At the r²SCAN level, Cu1 In2 La2 (C2/m) shows a bare plasma frequency ω_pl of 2.23 eV, a root-mean-square Fermi velocity of 2.38 ×10⁵ m/s, a product of resistivity and mean free path of 26.4 ×10⁻¹⁶ Ω m², a smallest principal plasma frequency of 1.92 eV, a max. plasma freq. of 2.64 eV and a ρ_0λ along the best axis of 20.2 ×10⁻¹⁶ Ω m².